## ZrSeTe (P-6m2, hexagonal)
rev-vdW-DF2 results
density: 5.925 g/cm^3
average nearest-neighbour interatomic distance: 2.821 Å
unit-cell parameter a: 3.785 Å
lattice parameter c: 13.46 Å
⟨d⟩ from the Zr site to its 6 NNs: 2.821 Å

## Ti7CN6 (R-3m, rhombohedral), -3.6% uniaxial strain along [1-100], other dimensions held
GGA-PBEsol results
near-Fermi-level density of states (DOS, window half-width ≈ 0.4 eV): 0.358 states/eV per atom
E_strain: 22.81 meV per atom
uniaxial stress (tension positive): -22.43 GPa

## WMoTe4 (P-6m2)
GW (G0W0 from PBE) results
calculated VBM–CBM gap: 1.09 eV

## GaBNAs (R3m)
PET-MAD-S 1.6 (machine-learned potential) results
formation energy from the elements: -0.35 eV/atom

## In5NAs4 (R3m, rhombohedral), +4.5% shear strain between [0001] and [1-100]
r2SCAN meta-GGA results
near-Fermi-level density of states (DOS, window half-width ≈ 0.2 eV): 0.070 states/eV per atom
E_strain: 3.857 meV per atom
shearing stress: 1.052 GPa

## Cu2InGaO4 (P-3m1), +3.38% shear strain between [1-100] and [0001]
GGA-PBEsol results
calculated minimum direct band gap: 0.980 eV

## ZnBe2Br6 (C222, orthorhombic)
SevenNet-l3i5 (machine-learned potential) results
remark: without LO-TO splitting
ω_max(Γ): 555 cm^-1

## ordered TiS0.5SeTe0.5 (P3m1, trigonal), +3% biaxial strain in the (0001) plane
optB88-vdW results
calculated VBM–CBM gap: 0.00 eV

## ordered W0.5Mo0.5S2, two-dimensional structure, +3% uniaxial strain in its plane, at right angles to a shortest lattice vector, other dimensions held
TPSS results
EA: 4.24 eV

## Ti2Si3C5 (P3m1, trigonal), on the lattice of Hf2Si3C5
GGA-PBEsol results
harmonic mean of the directional hole effective masses: 0.716 m0

## wurtzite AlAs (P63mc), +3% biaxial strain in the (0001) plane, other dimensions held
GGA-PBE results
E_strain: 20.78 meV per atom
avg. in-plane stress (+ = tension): 4.422 GPa

## MoTa (Cmmm, orthorhombic), +2.25% biaxial strain in the (100) plane, other dimensions held
EAM (force field) results
lowest zone-centre optic mode frequency (negative when imaginary): 109.6 cm^-1